Crystal, Case, Method, Remark, Segregation energy relative to the same defect in bulk WSi₂ (negative = favourable) [eV]
diffusion of the pair of substitutional S and a vacancy on Si sites along the coincidence interface of tetragonal WSi2(110) with Ti-terminated TiN(111), "commensurate 4:9 interface supercell, rotated 0.2°, TiN strained 1.2%/0.4%", PBEsol, the same calculation in r2SCAN missed its lab check; an idealized interface, -1.77